* C10H10AuN2S8 [P-1]: r²SCAN+rVV10 ⟨V_Bader⟩(N) 17.7 Å³, ⟨V_Bader⟩(H) 6.6 Å³, ⟨V_Bader⟩(Au) 21.1 Å³, ⟨V_Bader⟩(C) 9.1 Å³, ⟨V_Bader⟩(S) 23.7 Å³